Calculated properties

rhombohedral Ga4BAs5 (#160), neutral arsenic monovacancy (V_As) (site 3 of 5), simulation box of 70 atoms by HSE12s (remark: doubtful: the k-mesh, or the interpolation on it, may be too coarse) => calculated gap between the highest occupied and lowest unoccupied levels 0.053 eV
L12 Pd3Sn, iron on the palladium site (Fe_Pd), 1 out of 24 by vdW-DF2 (remark: doubtful: the moment doesn't fit the electron count, so bands are partly filled on this k-mesh) => calculated gap between the highest occupied and lowest unoccupied levels 0.000 eV
monoclinic CdSnPSb (#9), silver on the cadmium site (Ag_Cd), Ag doping level: 25% by DFT (LDA) => calculated gap between the highest occupied and lowest unoccupied levels 0.000 eV
kapellasite (H6Cu3ZnO6Cl2) by DFT-PBEsol => calculated gap between the highest occupied and lowest unoccupied levels 0.244 eV
triclinic In6N2PAs3 (#1), neutral nitrogen monovacancy (V_N) (site 2 of 2), simulation box of 24 atoms by DFT-HSE06 => calculated gap between the highest occupied and lowest unoccupied levels 0.000 eV
trigonal Ga6N2P3As (#156), neutral phosphorus on the nitrogen site (P_N) (site 1 of 2), simulation box of 36 atoms by TM => calculated gap between the highest occupied and lowest unoccupied levels 0.000 eV
Rb2MnF5 (P4/mmm), neutral H interstitial, 32-atom cell by RS-DDH => calculated gap between the highest occupied and lowest unoccupied levels 1.026 eV, total magnetic moment per cell 1 Bohr magnetons, largest local magnetic moment (spin contribution) 4.226 Bohr magnetons
monoclinic PtPdTe2Se2 (#7) by HSEsol => calculated gap between the highest occupied and lowest unoccupied levels 0.000 eV